Computed values

crystal; symmetry; system; theory; remark; result
diffusion of the O self-interstitial along the (-101) twin boundary in monoclinic HfO2; -; defect charge -2; r²SCAN; "this method missed its lab check; no finite-size charge correction"; migration energy barrier in the [1̄01̄] direction 1.12 eV
the reaction SiH3N(CH3)2* → N(CH3)2* + SiH3* on Si-terminated CoSi2(111) precovered with 3.6 CO per nm²; -; 1.12 nm² cell; optB88-vdW//rev-vdW-DF2; "the same calculation in rev-vdW-DF2 missed its lab check on clean surfaces' barriers; a lower path may have been missed"; activation energy from the adsorbed reactant 0.76 eV
Mo; Im-3m; Ni-O pair (Ni on Mo's site and interstitial O), 108-site supercell; r²SCAN; -; pair separation r(Ni–O) for the most stable structure identified 1.95 angstrom
Si2CN4; Aea2; Sc on Si's site; HSE06; "less sure for a partly filled d or f shell; the host's gap may be too narrow; not checked against measurements"; "trap level Et − Ev (0/−1) 0.64 eV; trap depth Ec − Et (0/−1) 5.14 eV"
Hf₀.₅Zr₀.₅O₂:Gd (Pca2₁, 12.5% cation-site substitution, 3.12% of O sites vacant for charge balance); -; on a (111) polar-phase template at -2% epitaxial strain, in its own energetically favored orientation, one Hf₁₄Zr₁₄Gd₄O₆₂ quasirandom configuration; PBEsol; not checked against measurements; "shortest pseudocubic lattice parameter 5.068 angstrom; median of the three pseudocubic lattice parameters 5.105 angstrom; maximum pseudocubic lattice parameter 5.211 angstrom"
O vacancy near the interface of amorphous Al₂O₃ on single-layer WSe₂; -; within a-Al₂O₃, 4.3 Å beyond interface 2, first shell of 3 Al; r2SCAN+rVV10; "one site in one model; a metastable level in HSE06; the same calculation in HSE06 missed its lab check"; trap level Et(+1/0) measured from EV of the WSe₂ monolayer 1.19 eV
amorphous In-Ga oxide (In:Ga = 1:5); -; "O atom (bonded to 3 Ga; 3.49 Å from the defect) at an O vacancy with one H 4.1 Å away (charge +1; as H on metal; the missing O was bonded to 3 Ga; the metals nearest to the vacant site are Ga at 2.2 Å, Ga at 2.6 Å, Ga at 2.9 Å, Ga at 3.1 Å and Ga at 3.1 Å)"; r²SCAN; "not checked against measurements; a learned potential made the glass; without the cell's charged background, about 0.2 eV higher per unit of positive charge; with the core hole its sign may differ"; "initial-state O 1s core-level binding energy shift relative to the O average in the defect-free film 0.57 eV; initial-state contribution to the O 1s binding energy shift, referenced to the same atom with no defect present -0.06 eV"
OH-terminated α-cristobalite SiO₂(101) bearing 4.9 single Si–OH groups per square nanometer; -; "C atom (in a molecule with no bond to the surface; bonded to 2 H and 2 C; one of 2 alike) of intact adsorbed (1,3-cyclohexadiene)(methylcyclopentadienyl)iridium, adsorbed at an areal density of 0.61/nm²"; r2SCAN ΔSCF on r2SCAN+rVV10 geometries; not checked against measurements; "core-level C 1s binding-energy shift (relative to C bonded to 2 H and 2 C in gaseous Ir(MeCp)(chd)) 0.14 eV; initial-state part of the C 1s shift (relative to C bonded to 2 H and 2 C in gaseous Ir(MeCp)(chd)) 0.62 eV; final-state (screening) part of the C 1s shift (relative to C bonded to 2 H and 2 C in gaseous Ir(MeCp)(chd)) -0.48 eV"
GaAs; F4̄3m; F_i at the Ga core of the perfect 60° dislocation, Burgers vector 1/2⟨110⟩, line along ⟨110⟩, glide plane (111), core structure: glide set, with a 5/7 ring and a single period, one defect per 16.0 Å of line; r²SCAN; -; "F nearest-neighbour distance at the dislocation core (q = -1) 1.92 angstrom; net atomic charge of F at the dislocation core from Löwdin population analysis, charge state -1 -0.47 e; distance r from the core center, most stable site, charge state -1 0.2 angstrom; Voronoi excess volume, before segregation, of its most favourable core site at charge -1 5.0 %"
α-PbO2-type TiO2 with 1 W for Ti and 2 N for O in 16 formula units; -; lowest arrangement found, stress-free; HSE06 on r2SCAN+rVV10 geometries; "the same calculation in r2SCAN+rVV10 missed its lab check; these methods wrongly put other TiO2 phases below rutile; the α-PbO2-type cell's phonons weren't tested"; energy difference ΔE relative to the rutile structure 1.0 meV per formula unit
first transition state in the aqueous cleavage of the Si-O bond of Si(OH)3-OAs(OH)2 (a cluster model of arsenic-doped oxide) by HF with H3PO4; -; "3 further explicit waters, etchant at 1 mol/L, its parts already together, associative path; at this point: Si-F forms and H transfer"; B3LYP-D4/C-PCM; -; "Si-O bond distance (bond to the leaving group) 1.638 angstrom; imaginary frequency magnitude 188 cm^-1; length of the partially formed Si-F bond 2.178 angstrom; attack angle relative to the bond to the leaving group 81 °"
the reaction HCOOH* → HCO* + OH* on Ru(10-15) precovered with 1.2 dmpd per nm²; -; 1.69 nm² cell, dmpd: 2,4-dimethylpentadienyl; RPBE//rev-vdW-DF2; the clean surface's cell may differ in width; ΔΔE_TS (covered − clean, each vs. gas phase) 0.13 eV
gas-phase formation of AlH(CH₃O)₂ and CH₄ from AlH(CH₃O)(CH₃) and CH₃OH by protonolysis; -; -; r2SCAN-D4//ωB97X-D3(BJ); the same calculation in ωB97M-V missed its lab check on activation energies; activation enthalpy at 298 K relative to the separated reactants on the singlet surface -32.3 kJ mol⁻¹
HfZrO₄; Pc; magnesium–titanium complex (MgHf–TiHf), chemically ordered alloy, most stable configuration at every charge state; r²SCAN; not checked against measurements; "minimum principal component of the elastic dipole tensor for q = 0 (positive = expansive) -8.9 eV; intermediate principal elastic dipole component, charge 0 (sign convention: positive = expansive) -3.6 eV; largest eigenvalue of the defect force-dipole tensor at charge 0 (positive when the defect expands the lattice) 4.4 eV"
Ru at the coincidence interface of W(001) with TiN(001); -; one solute atom per 0.80 nm², matched at 8:9 surface cells, rotated by 45°, TiN strained by -0.2% and -0.2%; r²SCAN; "not checked against measurements; an idealized interface, with no sites tried inside the TiN"; ΔE_seg for the most stable segregation site, bulk W substitutional reference (negative = attractive) -1.84 eV
V_O near the a-SiO₂/β-Ga₂O₃(2̄01) interface; -; β-Ga₂O₃ side of interface 2, 6.1 Å deep, site bound to 4 Ga atoms; r²SCAN; "one site in one model; a metastable level in HSE06; not converged with the cell's size; an unsure charge correction; the same calculation in HSE06 missed its lab check"; ε(+2/+1) above the β-Ga₂O₃ valence band maximum 2.60 eV
cubic Y2O3; Ia-3; N on O's site next to N on O's site, charge +2, spin 1, about C2 symmetry, nucleus: O with 4 Y at 2.17 to 2.36 Å, 4.66 Å from the atom with the most spin, mean of 2 alike; DD-PBE0 on HSE06 geometries; -; "¹⁷O A_iso -1.08 MHz; ¹⁷O anisotropic hfi parameter (A∥ − a)/2 -0.38 MHz; ¹⁷O quadrupolar coupling constant CQ -0.79 MHz; spin density integrated over the atom's Voronoi cell 0.004 electrons"
IrSi; Pnma; interstitial I, another low site, I takes a site of Si and pushes that atom out, I next to 6 Ir and 3 Si, host Si displaced off the lattice sites, 0.13 Å from the nearest ideal Si site; RPBE on rescaled r2SCAN geometries; "not checked against measurements; the lowest interstitial has a host atom off its site, which may take a high barrier to reach; the small cell strains the interstitial, raising its energy"; relative energy E_rel with respect to the site most favoured by r2SCAN (I with 6 Ir and 3 Si neighbours, host Si pushed off its lattice site, no zero-point correction) 0.08 eV
MeOH adsorbed on amorphous Si3N4 with 4.3 F and 4.3 NH per nm²; -; coverage 0.86 per nm², intact; r2SCAN+rVV10; "one small patch, and a learned potential made the glass; the surface is metastable, as it has a lower form"; "Q_Bader(adsorbate), net -0.03 e; vacuum level shift upon adsorption -0.46 eV"
corundum (Al₂O₃); -; lanthanum–yttrium complex (LaAl–YAl), charge 0, atom: O with 2 Al at 1.80 to 1.92 Å, 1 La at 2.15 Å and 1 Y at 2.22 Å, 2.1 Å from the defect; PBEsol ΔSCF on r2SCAN geometries; such values missed their lab check; ΔEB(O 1s) relative to the perfect crystal -0.89 eV
O_i point defect near the interface of a-HfO₂ on a-Al₂O₃; -; in Al₂O₃ (amorphous), d = 0.3 Å from interface 2, bonded neighbours 2 Al + 1 Hf and 2 Al + 1 Hf in charge states 0 and -2, respectively; r²SCAN; "one site in one model; a metastable level in HSE06; includes a wider rearrangement of the stack; the defect moves or rebonds away from this site; not converged with the cell's size; the same calculation in HSE06 missed its lab check"; thermodynamic charge-state transition energy (-1/-2) measured from the valence band top of amorphous HfO₂ 0.79 eV
Al replacing Si at the (111) twin boundary in NiSi with the MnP structure; -; A = 1.14 nm² per solute; RPBE; "not checked against measurements; the cut leaves faces that lie above the crystal's plain ones"; solute-induced change in the work of separation per solute atom in the Rice-Wang model, solute staying where cleavage leaves it (negative = embrittling) -0.04 eV
amorphous In-Ga oxide (In:Ga = 2:1); -; O atom (neighbours Ga at 1.98 Å (which has 5 O), In at 2.11 Å (6 O), In at 2.16 Å (6 O), In at 2.19 Å (6 O)), defect-free, quenched sample 5; LAK ΔSCF on r2SCAN geometries; "not checked against measurements; a learned potential made the glass"; O 1s binding energy relative to the average for oxygen in the defect-free film 0.09 eV
zinc-blende AlAs; F4̄3m; tantalum replacing aluminum (TaAl), q = +2; r²SCAN; -; off-center displacement of Ta 0.01 angstrom